Calculations on a neutral In-site vacancy (next to 1 Ga and 3 S) in In2Ga2S3Se (P3m1) (32-site supercell, all Δμ = 0 relative to the elemental phases) with PBE+D3(BJ) yield a defect formation energy of 2.55 eV.
With DFT-PBE, we obtain for a neutral V-on-Nb antisite in VTaNbC3 (P3m1) (24-atom cell, from the pure elements) (remark: doubtful: it includes the strain energy of another functional's geometry) a defect formation energy of 0.18 eV.
Calculations on neutral interstitial In in ordered In0.4Al0.6Sb (Cm) (30-site supercell, all Δμ = 0 relative to the elemental phases) with PBE+D3(BJ) (remark: doubtful: it includes the strain energy of another functional's geometry) yield a defect formation energy of 1.78 eV.
With DFT-PBEsol, we obtain for a neutral Pb-on-Se antisite in Li4PbSe2I2 (P4/mmm) (36-atom cell, from the pure elements) a defect formation energy of 4.00 eV.
With PBE+D3(BJ), we obtain for the neutral Li interstitial in rutile SnO2 (P42/mnm) (in the oxygen-rich limit, using a cell of 24 atoms) (remark: doubtful: it includes the strain energy of another functional's geometry) a defect formation energy of -1.26 eV.
Calculations on a neutral Si-site vacancy (site 3 of 3) in ordered Ge0.25Si0.75 (Pmm2) (biaxially strained by +1% in the (100) plane ({110} in cubic notation), cell of 32 atoms, silicon-rich conditions) with PET-OMAD-S (machine-learned potential) yield a defect formation energy of 3.08 eV.
With PW91, we obtain for the neutral Cu interstitial in Hg3Zn2SeTe4 (Cm) (30-site supercell, all Δμ = 0 relative to the elemental phases) (remark: doubtful: it includes the strain energy of another functional's geometry) a defect formation energy of 1.82 eV.
Calculations on neutral interstitial Sb in Ga3Sb2As (Imm2) (30-site supercell, all Δμ = 0 relative to the elemental phases) with r2SCAN+SOC (remark: doubtful: it includes the strain energy of another functional's geometry) yield a defect formation energy of 3.42 eV.